a (100)-oriented AlB2P2As surface (I-4m2) (slab thickness = 8.6 Å) was studied in SCAN (remark: doubtful: it includes the strain energy of another functional's geometry), where its E_surf equals 1.25 J/m^2. The (111) surface of Ca2Rh (Fm-3m) (11.8 Å film) was studied in MS0 (remark: doubtful: it includes the strain energy of another functional's geometry), where its E_surf equals 0.54 J/m^2. Within HSE06, Ir2K3O6 (R-3) is found to have a calculated largest energy gap near the Fermi level of 0.692 eV and a calculated energy gap between occupied and unoccupied states of 0.237 eV. Within HSE06, a (100) slab of MgC2 (magnesium acetylide) (P4_2/mnm) (slab thickness = 7.8 Å) is found to have an E_vac − E_VBM of 7.13 eV. ThCs2H2S4 (P-1) was studied in HSE12s, where its calculated band gap equals 3.56 eV. a (100)-oriented AlNi2Hf2Sb surface (I-42d) (slab thickness = 10.5 Å) was studied in PBEsol, where its E_surf equals 2.12 J/m^2. Within PBEsol, a (010)-oriented Al2GaP2Sb surface (Cm) (slab thickness = 10.0 Å) is found to have an E_surf of 0.74 J/m^2. a (100)-oriented AuRh2La2 surface (P4/mbm) (slab thickness = 7.4 Å) was studied in r2SCAN, where its average nearest-neighbour interatomic distance equals 2.716 Å, its vertical distance between the film's topmost and bottommost nuclei equals 6.310 Å and its shortest nearest-neighbor distance equals 2.658 Å. A (001) slab of GaAlCl4 (gallium(I) tetrachloroaluminate) (P2_1/c) (slab thickness = 9.4 Å) was studied in HSE12, where its calculated smallest direct gap equals 5.680 eV. Br-site Cl (Cl_{Br}) (next to 1 Mn) in MnRb2Br4 (I4/mmm) (substitution level 1/16) was studied in LDA+U, where its net μ_spin per cell equals 0.000 Bohr magnetons and its maximum site-projected spin moment equals 4.536 Bohr magnetons. Within mBEEF, a (10-10) film of AlPd6La2 (around 10 Å in thickness, indices relative to the ordered structure's axes) is found to have a N(E) within ~0.2 eV of E_F of 0.418 states/eV per atom. The (0001) surface of hcp Hf (P63/mmc) (10.0 Å film) was studied in rSCAN, where its N(E) within ~0.2 eV of E_F equals 1.229 states/eV per atom. Within DD-r²SCANH, Pt-site Mo (Mo_{Pt}) in cooperite (platinum monosulfide) (substitution level 1/16) (remark: doubtful: the moment doesn't fit the electron count, so bands are partly filled on this k-mesh) is found to have a calculated largest energy gap near the Fermi level of 0.338 eV, a calculated energy gap between occupied and unoccupied states of 0.000 eV, a net μ_spin per cell of 1 Bohr magnetons and a maximum site-projected spin moment of 0.513 Bohr magnetons. Measurements on undoped PtS (P42/mmc) find a band gap of 0.64 eV (thermal gap). Rh2Co (P-3m1) was studied in PBEsol, where its v_t (polycrystal) equals 3.590 km s⁻¹ and its Debye temperature (elastic) equals 510.2 K. Ga3Pt4Sr2As (C222) was studied in r2SCAN (remark: doubtful: the cells may differ in a second way, such as a distortion that only some of them made, so their differences needn't come from the stated change), where its N(E) within ~0.4 eV of E_F equals 0.364 states/eV per atom. Within PET-OMat-S (machine-learned potential), Mg substituting for Zn (next to 4 Au, 4 Ir and 6 Zn) in Ir2AuZn3 (P4/mmm) (1 in 12) is found to have a substitutional energy of -0.54 eV.